Simulation summary

crystal	space group	system	functional	lowest q = 0 optical phonon frequency ν_opt (minus sign if imaginary) [cm-1]
ordered GeS0.5Se0.5	-	nanosheet	PBEsol	74.96
CoFeNi2	Cm	-	MEAM (force field)	151.6